Computed values

[DFT-r2SCAN] ThCs2I6 (space group #225) (remark: doubtful): directional harmonic mean hole mass ⟨1/mh*⟩⁻¹ = 1.079 m0
[mTASK] CsClF6 (space group R-3), neutral Li interstitial, 24-atom cell: theoretical width of the largest electronic gap close to EF = 1.728 eV, theoretical HOMO-LUMO energy gap ΔEHL = 1.728 eV
[r2SCAN+rVV10] A15 CoV3, vanadium-site niobium, sublattice concentration 1/24: substitution energy E_sub = 0.55 eV
[BEEF-vdW] sodium azide (space group #166), neutral vacancy on the sodium sublattice, supercell of 32 atoms: theoretical width of the largest electronic gap close to EF = 4.155 eV, theoretical HOMO-LUMO energy gap ΔEHL = 0.000 eV
[DFT-r2SCAN] CuAu2(001) surface (space group #139), 11.4 Å thick layer (remark: doubtful): near-Fermi-level density of states (DOS, window half-width ≈ 0.2 eV) = 0.243 states/eV per atom
[DFT-PBEsol] rhombohedral holmium oxyfluoride(10-11) surface, 6.4 Å thick layer: electron affinity = 5.34 eV
[DFT-HSE06] zinc oxide (space group #61): theoretical width of the largest electronic gap close to EF = 2.566 eV, theoretical HOMO-LUMO energy gap ΔEHL = 2.566 eV [observed: ZnO (adamantine, P63mc): band gap 3.3 eV (300 K)]
[vdW-DF2] Ti2AlC MAX phase (space group P63/mmc), S substituting for C, 1 in 8: near-Fermi-level density of states (DOS, window half-width ≈ 0.4 eV) = 0.460 states/eV per atom
[PBEsol+SOC] AlPt7 (space group #225), neutral vacancy on the platinum sublattice (next to 2 Al and 10 Pt), supercell of 32 atoms, under aluminum-rich conditions: ΔEf = 0.87 eV
[DFT-r2SCAN] cobalt diselenide(001) surface (space group #12), 8.0 Å thick layer: mean NN distance = 2.298 Å, slab thickness between the outermost nuclei = 7.079 Å, smallest interatomic separation = 2.214 Å
[DFT-r2SCAN] yttrium hexaboride (space group #221), yttrium-site ruthenium, sublattice concentration 1/8 (remark: doubtful: the cells may differ in a second way, such as a distortion that only some of them made, so their differences needn't come from the stated change): ⟨d⟩ from the doped site to its 24 NNs = 3.042 Å
[PET-OMat-S (machine-learned potential)] Ni8Cu3 (space group C2/m): atomic volume = 11.0 A^3/atom
[DFT (LDA)] NiAs-type CuSn, tin-site platinum, sublattice concentration 1/16 (remark: doubtful: it includes the strain energy of another functional's geometry): substitution energy E_sub = 0.68 eV
[r2SCAN+SOC] Y3PSb2(100) surface (space group #139), 8.4 Å thick layer (remark: doubtful: it includes the strain energy of another functional's geometry): specific surface energy = 1.13 J/m^2
[DFT-HSE06] MnIn2SnO6 (space group R3), neutral Mn interstitial, 40-atom cell: near-Fermi-level density of states (DOS, window half-width ≈ 0.4 eV) = 0.055 states/eV per atom, spin polarization around the Fermi energy = -16.84 %, total spin magnetic moment of the cell = 24.55 μ_B, highest spin magnetic moment among all atomic sites = 4.327 μ_B
[HISS] NbVO4(001) surface (space group #12), 6.2 Å thick layer (remark: doubtful: this k-mesh is coarse for a metal): VBM depth below vacuum = 6.50 eV
[HSEsol] Al3Co2Rh (space group #123): near-Fermi-level density of states (DOS, window half-width ≈ 0.2 eV) = 0.254 states/eV per atom, spin polarization around the Fermi energy = 26.27 %, highest spin magnetic moment among all atomic sites = 0.875 μ_B
[rev-vdW-DF2] Hf2ScN3(10-10) surface (space group #164), 11.0 Å thick layer: WF = 4.43 eV
[DFT-HSE06] wurtzite MgTe (space group P63mc): theoretical width of the largest electronic gap close to EF = 3.306 eV, theoretical HOMO-LUMO energy gap ΔEHL = 3.306 eV [observed: band gap 3.49 eV (β, wurtzite, direct)]
[r2SCAN+rVV10] VBaS2O8 (space group #148), vanadium-site tungsten, sublattice concentration 1/4: total spin magnetic moment of the cell = 11 μ_B, highest spin magnetic moment among all atomic sites = 2.449 μ_B
[SOGGA] RhIrLaO6 (space group #149) (remark: not the ground state): near-Fermi-level density of states (DOS, window half-width ≈ 0.4 eV) = 0.611 states/eV per atom, spin polarization around the Fermi energy = -11.64 %, highest spin magnetic moment among all atomic sites = 0.999 μ_B, ΔH_mix relative to LaIr2O6 (P-31m) and LaRh2O6 (P-31m) = -16.77 meV atom⁻¹
[DFT-r2SCAN] IrTaSi(001) surface (space group #62), 3.6 Å thick layer: mean NN distance = 2.430 Å, slab thickness between the outermost nuclei = 2.258 Å, smallest interatomic separation = 2.327 Å
[DFT (LDA)] VTiS4 (space group #109) (remark: doubtful: it includes the strain energy of another functional's geometry): formation energy from the elements = -1.12 eV per atom
[DFT-PBEsol] CoFeMn6 (space group #123), cobalt-site ruthenium, sublattice concentration 1/4 (remark: doubtful): near-Fermi-level density of states (DOS, window half-width ≈ 0.4 eV) = 1.226 states/eV per atom, spin polarization around the Fermi energy = 8.42 %, total spin magnetic moment of the cell = 2.662 μ_B, highest spin magnetic moment among all atomic sites = 1.724 μ_B
[PET-MAD-S 1.6 (machine-learned potential)] Y3AgPd8Bi4 (space group I4/mmm): transverse wave speed cT in a polycrystalline solid = 1.386 km s⁻¹, θD from the mean sound velocity = 171.0 K
[PBEsol+DMFT] W3MoO6 (space group #146): maximum long-time d-shell magnetic moment in the paramagnetic phase = 0.058 μ_B, largest equal-time local magnetic moment of any d shell = 1.590 μ_B, QP mass enhancement = 1.028
[SevenNet-0+D3(BJ) (machine-learned potential)] Al2InB2As5 (space group #8): lowest ω_opt(Γ) (< 0 if imaginary) = 44.31 1/cm
[BEEF-vdW] Ag2Mg9Sr (space group #191), silver-site indium, sublattice concentration 1/12: near-Fermi-level density of states (DOS, window half-width ≈ 0.4 eV) = 0.399 states/eV per atom
[DFT-r2SCAN] Hf10PtSb5 (space group C2), neutral Sb vacancy (next to 10 Hf), 32-atom cell: near-Fermi-level density of states (DOS, window half-width ≈ 0.4 eV) = 0.693 states/eV per atom
[rVV10] arsenic monosulfide (space group #19), neutral arsenic interstitial, supercell of 32 atoms, under arsenic-rich conditions: ΔEf = 0.89 eV
[DFT-r2SCAN] Ba3SrPt3 (space group R-3): formation energy from the elements = -0.78 eV per atom
[DFT-r2SCAN] zinc diarsenide(001) surface (space group #96), 14.5 Å thick layer: electron affinity = 3.53 eV